{"compound": "gas-phase reaction Ir(Me-amd)(CO)₂ + CH₃OH → Ir(CH₃O)(CO)₂ + HMe-amd", "system": "HMe-amd: N,N'-dimethylacetamidine, Me-amd: N,N'-dimethylacetamidinate", "method": "ωB97X-D3(BJ)", "Ir–O internuclear separation for the new bond in the first-listed product [Å]": 1.88, "BO_Mayer(Ir–O) of the new bond in product 1": 0.92, "Hirshfeld stockholder charge on the first product's iridium atom [e]": 0.15, "r_H–N (new bond in product 2) [Å]": 1.00, "Mayer bond order (MBO) of the newly formed H–N bond in the second product": 0.97}
{"compound": "polar orthorhombic ZrO₂ (space group 29) with cation-site Sc at 12.5% and compensating O vacancies on 3.12% of the O sublattice", "system": "εxx = εyy = +2% referred to the polar phase's (001) plane, this phase's own lowest-energy orientation, one SQS realization, Zr₂₈Sc₄O₆₂", "method": "r²SCAN", "remark": "not checked against measurements; the polar phase is strongly distorted", "relative energy (polar Pca2_1 film = 0) [meV per formula unit]": -13.6}
{"compound": "reaction ZrCp2Cl2* + H* → ZrCp2Cl* + HCl* on Al-terminated D023-ZrAl3(110)", "method": "r2SCAN+rVV10//rev-vdW-DF2", "remark": "the same calculation in rev-vdW-DF2 missed its lab check; the path's real top is probably higher; only an estimate, as no saddle converged", "activation barrier from reactants adsorbed at infinite separation [eV]": 1.81}
{"compound": "initially bare Si(111), with adatoms and rest atoms (2×2), after adsorbing 2.6 Cl per nm²", "system": "reaction 1/2 Cl2(g) → Cl(surface), 1.53 nm² cell", "method": "r2SCAN+rVV10", "remark": "this method missed its lab check on metals; a rebuilt layer, which a real surface needn't reach", "mean energy of reaction for building up this coverage from zero [eV]": -2.90, "average ΔE of reaction over the coverage range from 1.3 per nm² to the present coverage [eV]": -3.01}
{"compound": "GaAl7N8", "space_group": "Cm", "system": "Li on Ga's site, an ordered alloy", "method": "r2SCAN with HSE06 band edges + a polaron self-interaction correction", "remark": "the host's gap may be too narrow", "(2-/-) level relative to the valence band maximum [eV]": 2.16, "(2-/-) level's depth below the conduction band minimum [eV]": 3.07}
{"compound": "zinc oxide", "system": "N in an interstitial position, charge state +1, 2 unpaired electrons, free-carrier scattering neglected, defect concentration 1 × 10²⁰ cm⁻³", "method": "r2SCAN + T-matrix and Boltzmann transport", "remark": "this method missed its lab check on dopants that give free carriers; the defect's scattering is probably a little low; leaves out scattering by the defect's spin or reorientation; rough, as an atom is too loosely held to be harmonic", "mean inverse phonon lifetime at 1.5 THz from defect-induced force-constant changes alone [ns⁻¹]": 1.6, "mean inverse phonon lifetime at 2 THz from defect-induced force-constant changes alone [ns⁻¹]": 8.6, "mean inverse phonon lifetime at 3 THz from defect-induced force-constant changes alone [ns⁻¹]": 53, "mean inverse phonon lifetime at 4 THz from defect-induced force-constant changes alone [ns⁻¹]": 51}
{"compound": "reaction SiH2I2* → SiH2I* + I* on Si-terminated PtSi(011) (axes b < a < c) precovered with 6.3 I per nm²", "system": "1.58 nm² surface supercell", "method": "harmonic transition-state theory on optB88-vdW//rev-vdW-DF2", "remark": "the same calculation in rev-vdW-DF2 missed its lab check on clean surfaces' barriers; the surface itself rearranges; the barrier may be too high, as the path starts above the reactants' lowest state; the layer rearranges into a higher form than its reference, and a lower one may exist", "log10 kf(200 °C) in s⁻¹": -6.2, "log10 kf(300 °C) in s⁻¹": -3.0, "log10 kf(400 °C) in s⁻¹": -0.8, "300 °C reverse rate constant per site at unit coverages, log10(k/s⁻¹)": 6.3}
{"compound": "the reaction Co(CO)3(NO)* → Co(CO)3* + NO* on Co/Si-terminated CoSi(100) precovered with 13.7 Si per nm²", "system": "1.17 nm² cell", "method": "harmonic transition-state theory on optB88-vdW//rev-vdW-DF2", "remark": "the same calculation in rev-vdW-DF2 missed its lab check on clean surfaces' barriers; the surface itself rearranges; may be too fast, as any rise to the separated fragments isn't counted", "log10 of the reactive sticking probability at 300 °C": 0.0}
{"compound": "the transition state of the gas-phase ligand exchange HfH(CH3O)3 + AlH3 → HfH2(CH3O)2 + AlH2(CH3O)", "system": "singlet path", "method": "ωB97X-D3(BJ)", "r_Hf–O (breaking bond) [Å]": 1.97, "MBO of the breaking Hf–O bond": 0.84, "r_Al–H (breaking bond) [Å]": 2.07, "MBO of the breaking Al–H bond": 0.22, "Hf-H distance (forming bond) [Å]": 1.90, "Mayer bond order of the developing hafnium–hydrogen bond": 0.75}
{"compound": "a-InGaZnO₄ (low density, 5.24 g/cc)", "system": "O atom (bonded to 1 In, 1 Ga and 1 Zn; 3.48 Å from the defect) at an O vacancy holding one H (charge -1; as H on metal; the missing O was bonded to 1 In, 1 Ga and 1 Zn; nearest metals Ga at 1.5 Å, Zn at 1.7 Å, In at 2.3 Å, Zn at 3.0 Å and Zn at 3.3 Å)", "method": "r²SCAN", "remark": "not checked against measurements; a learned potential made the glass; it may ionize in a larger cell; metals trap two of the electrons, and in HSE06 such forms are almost never as stable as charge +1; without the cell's charged background, about 0.2 eV higher per unit of positive charge; with the core hole its sign may differ", "initial-state O 1s core-level binding energy shift relative to the O average in the defect-free film [eV]": -0.19, "O 1s binding energy shift without final-state effects, relative to the same atom in the absence of the defect [eV]": -0.05}
{"compound": "bare In0.5Ga0.5As(110)", "system": "etch step *AsH2 + *AsH → *As + AsH3(g) (AsH3 forming from AsH2 and a neighbouring AsH; once the site has reacted with 3 HCl), 1.46 nm² cell", "method": "r2SCAN+rVV10", "remark": "other bonds change too; the alloy is an ordered stand-in; the product's form varies between like surfaces", "change in supercell dipole along the outward surface normal, from the pre-reaction surface to the post-reaction surface free of gaseous products [e Å]": -0.08}
{"compound": "gaseous Ti(OH)I3", "method": "ωB97X-D3(BJ)", "remark": "a structure keeps a stray imaginary mode", "dipole moment [D]": 2.57}
{"compound": "GaAl₃P₄", "space_group": "P4̄3m", "system": "Rh replacing Al, ordered phase of the alloy", "method": "r2SCAN with HSE06 band edges", "remark": "less sure for a partly filled d or f shell", "(+/2+) level relative to the valence band maximum [eV]": 0.32, "(+/2+) level's depth below the conduction band minimum [eV]": 1.99, "(0/+) level relative to the valence band maximum [eV]": 0.92, "donor ionization energy (0/+) [eV]": 1.38, "acceptor ionization energy (-/0) [eV]": 1.36, "(-/0) level's depth below the conduction band minimum [eV]": 0.94}
{"compound": "unsupported 6-cation-layer slab model of the brookite TiO₂ (001) surface", "system": "indexed with a = 9.2 Å, b = 5.4 Å, c = 5.1 Å, 1 × (O → 2 Cl) per 50 Å² surface cell on each side", "method": "r2SCAN+rVV10", "remark": "not checked against measurements", "average bond length d of surface Cl atoms with 1 cation neighbor [Å]": 2.20, "average net Bader charge of Cl with 1 cation neighbor at the surface [e]": -0.55, "⟨M–O⟩ bond length of 2-coordinated surface O atoms [Å]": 1.80, "mean net Bader charge of surface O coordinated to 2 metal atoms [e]": -1.08, "⟨M–O⟩ bond length of 3-coordinated surface O atoms [Å]": 1.96, "mean net Bader charge of surface O coordinated to 3 metal atoms [e]": -1.19}
{"compound": "dissociation of adsorbed CCHCHCHCC into adsorbed CCCHCHCC and H on Si/Ti-terminated C54 TiSi₂(131) (a < b < c setting)", "method": "r2SCAN+rVV10//rev-vdW-DF2", "remark": "not checked against measurements", "reaction energy with each species adsorbed separately [eV]": 0.43}
{"compound": "Al₂O₃ (amorphous, bare surface)", "system": "C atom (in C2H5O; bonded to 3 H and C) of reacted EtOH (split into C2H5O (on Al) and H (on O)), adsorbed at an areal density of 0.90/nm²", "method": "r2SCAN ΔSCF on r2SCAN+rVV10 geometries", "remark": "one small patch, and a learned potential made the glass; other products may be lower", "C 1s core-level binding energy (CLBE, from the surface's pre-adsorption vacuum level, aligned to one measured peak) [eV]": 289.94}
{"compound": "bilayer of GaSe-type GaInTe2 (Te-In-Ga-Te from the bottom) on GaSe-type GaInTe2 (Te-Ga-In-Te from the bottom) in AbbA BccB stacking", "system": "stacking listed bottom to top, anions in uppercase", "method": "rev-vdW-DF2", "remark": "not checked against measurements", "potential step ΔV (upper minus lower vacuum) [mV]": -35.7, "wavenumber of the rigid-layer shear mode [cm^-1]": 12.1, "interlayer breathing frequency ωLB in the rigid-layer model [cm^-1]": 20.8, "difference in mean electrostatic potential at the atomic sites (upper layer minus lower) [mV]": -37.2}
{"compound": "cobalt aluminide", "space_group": "Pm3̄m", "system": "anti-site disordering, S = 0.91, where S = 1 is full order and S = 0 a random alloy, magnetic moments started ferromagnetic", "method": "r2SCAN on PBEsol geometries", "remark": "from only two cells; a cell was relaxed with other moments than it ended with; this functional tends to overestimate metals' moments", "electronic density of states at the Fermi energy, N(EF) [states/(eV atom)]": 0.34, "ΔE per atom with respect to the ideal crystal [eV per atom]": 0.070}
{"compound": "Ti at the coherent twin boundary of a Σ3 (111)[11̄0] symmetric tilt bicrystal of fcc Al", "system": "taking the place of aluminum atoms, 2.89 solute atoms per square nanometre", "method": "PBEsol + Landauer transport", "remark": "the same calculation in r2SCAN missed its lab check on pure metals' clean boundaries; the solute hardly binds there; the solute's site lies off the boundary plane; may not be converged", "RA_doped − RA_clean [fΩ m²]": 0.319, "resistance–area product (RA) [fΩ m²]": 0.450, "electron reflection coefficient R (mean) [%]": 39.9, "Landauer conductance per unit cross-sectional area [×10¹⁵ S/m²]": 0.8849}
{"compound": "TaN(001)/amorphous HfO₂/TaN(001) with an excess of 4.8 O atoms nm⁻²", "system": "N atom (bonded to 6 Ta at 2.17 to 2.30 Å; 3.1 Å from the defect's centre; 2.2 Å into the electrode from the electrode's other outer plane) at an N vacancy (4.4 Å into the electrode from the electrode's outer plane) in a stack", "method": "r2SCAN ΔSCF", "remark": "atoms' shifts narrowly missed their lab check; one small model of the interface; the stack has a lower, rebuilt form", "N 1s core-electron binding energy (CEBE) from the Fermi level, with one-line calibration to experiment [eV]": 398.08, "N 1s BE shift vs. the mean BE inside the defect-free electrode [eV]": 0.06}
{"compound": "O interstitial at SiO₂/polar GaN interfaces", "system": "5.1 Å into the GaN from interface 2, the N face, (000-1), of GaN against SiO2, bonded to 4 Ga at charge +2, bonded to 3 Ga at charge -2", "method": "r²SCAN", "remark": "one site in one model; the same calculation in HSE06 missed its lab check", "energy of the 0/-2 transition level relative to the valence-band edge of GaN [eV]": 2.18}
{"compound": "dissociation of adsorbed HCOOH into COOH* and H* on Ru(0001) bearing 1.3 2,3-dimethyl-1,3-butadiene per nm²", "system": "1.59 nm² cell, dmbd: 2,3-dimethylbutadiene", "method": "r2SCAN+rVV10//rev-vdW-DF2", "remark": "the same calculation in rev-vdW-DF2 missed its lab check on clean surfaces' barriers; the clean surface's cell may differ in width", "transition-state destabilization relative to the clean surface, both energies referenced to the gas (positive = less stable) [eV]": 0.10}
{"compound": "amorphous indium-gallium oxide (2:1 In:Ga)", "system": "O atom (bonded to 2 In and 1 Ga; 3.39 Å from the defect) at an O vacancy with one H 4.4 Å away (charge +1; as H on metal; the missing O was bonded to 1 In and 2 Ga; the metals nearest to the vacant site are Ga at 2.1 Å, Ga at 2.5 Å, In at 2.7 Å, In at 3.1 Å and Ga at 3.2 Å)", "method": "HSE06 on r2SCAN geometries", "remark": "such values missed their lab check; a learned potential made the glass", "¹⁷O NMR quadrupolar coupling parameter C_Q [MHz]": 5.61}
{"compound": "amorphous mixed oxide of indium, gallium and zinc in the atomic proportions 1:3:6", "system": "O atom (bonded to 3 In and 1 Zn; 3.81 Å from the defect) at an O vacancy (charge 0; the missing O was bonded to 1 Ga and 3 Zn; nearest metals Zn at 1.5 Å, Ga at 1.6 Å, Zn at 2.0 Å, Zn at 2.7 Å and Zn at 3.5 Å)", "method": "r²SCAN", "remark": "such values missed their lab check; a learned potential made the glass", "¹⁷O NMR quadrupolar coupling parameter C_Q [MHz]": 4.90, "asymmetry ηQ of the quadrupole coupling tensor": 0.46}
{"compound": "α-quartz SiO2(0001) with 9.7 geminal silanols per nm²", "system": "etch step (*O)SiF3 + H(g) → *O• + SiHF3(g) (H• breaking the last Si-O back bond, from the Si side; once the site has reacted with 1 HF), 1.44 nm² cell", "method": "r2SCAN+rVV10", "ΔZPE‡ (relative to the adsorbed state) [eV]": 0.13, "zero-point energy correction to the TS energy with respect to the isolated reactants [eV]": 0.16, "ZPE correction to the reactant adsorption energy [eV]": 0.03, "ZPE contribution to the overall reaction energy (reactants and products both separated) [eV]": 0.14}
{"compound": "β-Si₃N₄(0001) covered with NH₂ (6.0 nm⁻²) and NH (6.0 nm⁻²)", "system": "band of the free N-H stretch of hydrogen-bonded NH2 bonded to Hf and Si (the higher in wavenumber of 2 such; one mode per cell) at the reacting site after the step N-HfCl(NH2)2* + NH3 → N-Hf(NH2)3* + HCl (earlier: HfCl4 binds at N-H and loses Cl as HCl, then NH3 replaces the grafted group's Cl with NH2, releasing HCl (twice)), 1.5 nm² supercell", "method": "r2SCAN+rVV10", "remark": "not checked against measurements; the product may have lower forms", "IIR per cell (E ⊥ surface) [km/mol]": 2.8}
{"compound": "otherwise pristine Si(001)(2×1)", "system": "reaction CH3* + H* → CH4(g) (recombinative desorption) at facing atoms of two dimer rows (Si-CH3 and Ge-H), 2.36 nm² surface cell", "method": "r2SCAN+rVV10", "remark": "a bare dimer is flat rather than buckled in some state", "zero-point-energy contribution to the activation barrier [eV]": -0.09, "ZPE change from reactants to separated products [eV]": 0.00}
{"compound": "(Ga, La) co-doped layered hexagonal AlN with 8.33% Ga and 8.33% La on the cation sites, layers held flat", "system": "fully relaxed Al₄₀Ga₄La₄N₄₈ supercell, one special quasi-random structure", "method": "HSE06 on r2SCAN+rVV10 geometries", "remark": "not checked against measurements", "energy difference from the wurtzite phase, E − E_wurtzite [meV per formula unit]": 296.5}
{"compound": "gas-phase ion-pair formation e⁻ + SbH(NEtMe)2 → SbH(NEtMe)⁻ + NEtMe⁺ (rearranged) + e⁻", "method": "PBE0-D3(BJ)//ωB97X-D3(BJ)", "remark": "not checked against measurements", "thermochemical reaction threshold ΔE(0 K) [eV]": 6.20}
{"compound": "beryllium telluride", "space_group": "F4̄3m", "system": "fully relaxed (111)[112̄] shear deformation", "method": "r²SCAN", "remark": "this method missed its lab check; another distortion may set in much earlier; the crystal gives way abruptly", "ideal shear strength τ_max (first peak of true stress vs. strain) [GPa]": 7.10}
{"compound": "polar orthorhombic ZrO₂ (space group 29) with cation-site La at 12.5% and compensating O vacancies on 3.12% of the O sublattice", "system": "(001) film, 0% biaxial strain, Zr₂₈La₄O₆₂ SQS cell, homogeneous polarization switching via the tetragonal phase", "method": "r2SCAN+rVV10", "remark": "not checked against measurements; the polar phase is strongly distorted; the tetragonal structure is distorted; the reversed state isn't stable", "energy barrier to the tetragonal phase [meV per formula unit]": 7.5}
{"compound": "Tm-doped, O-deficient tetragonal ZrO₂ (P42/nmc) with Tm on 12.5% of cation sites and compensating vacancies on 3.12% of O sites", "system": "fully relaxed Zr₂₈Tm₄O₆₂ supercell, one special quasi-random structure", "method": "LDA", "remark": "the same calculation in r2SCAN+rVV10 missed its lab check", "energy difference from the polar Pca2_1 phase, E − E(Pca2_1) [meV per formula unit]": -58.4}